Within TASK, KLiZnTe2 in I-4m2 (remark: doubtful) is found to have a mh* (harmonic average over directions) of 0.657 mₑ.

Within r²SCAN, Rb₂HfBr₆ (rubidium hafnium bromide) in I4/m (remark: doubtful) is found to have a mh* (harmonic average over directions) of 1.548 mₑ.

Within GGA-PBEsol, AlIn₂GaO₆ (aluminum indium gallium oxide) in P-6m2 (remark: doubtful) is found to have a mh* (harmonic average over directions) of 1.798 mₑ.

Within DFT-LDA, Ga₅P₄As in Imm2 is found to have a mh* (harmonic average over directions) of 0.198 mₑ.

Au₂ZnSnS₃Se in P1 was studied in r2SCAN+SOC (remark: doubtful), where its mh* (harmonic average over directions) equals 1.233 mₑ.

Within GGA-PBEsol, Mg₂SiGeP₃Bi in P1 is found to have a mh* (harmonic average over directions) of 0.264 mₑ, a VRH shear modulus G of 24.04 GPa, a Young's modulus (Voigt–Reuss–Hill average) of 63.30 GPa, a maximum zone-centre phonon frequency ω_max of the modelled cell of 452.3 1/cm, a mixing energy relative to Mg₂Si₂P₃Bi and Mg₂Ge₂P₃Bi in the C2 structure of -0.896 meV per atom and a Poisson's ratio (Hill) of 0.316.

Within r²SCAN, AgSiSb in R3m is found to have a mh* (harmonic average over directions) of 0.215 mₑ.

CsNa₂SbS₄ in I-42m was studied in SOGGA11 (remark: doubtful), where its mh* (harmonic average over directions) equals 3.402 mₑ.